Calculated properties

Task: estimate the DFT-PBEsol result for FeRuSiP in Pm, monoclinic (2/2 SL).
Answer: average bond length from Fe to its 6 closest atoms 2.316 Å and average bond length from Ru to its 6 closest atoms 2.408 Å